{"formula": "ordered CeCoSi2.5Ge0.5", "sg": "Amm2, No. 38", "xc": "r²SCAN", "average Si nearest-neighbor distance [Å]": 2.238}
{"formula": "Sn3SiGe3C3", "sg": "Cm", "xc": "r²SCAN", "average Si nearest-neighbor distance [Å]": 2.373, "average Ge nearest-neighbor distance [Å]": 1.988}